Computed values

DFT (PBE) gives YFe4Al8 [I4/mmm] an electronic DOS in a window of about ±0.4 eV centered on the Fermi energy of 0.561 states/eV per atom, a near-E_F spin polarization of -29.49 % and a largest atomic spin magnetic moment of 1.443 μ_B.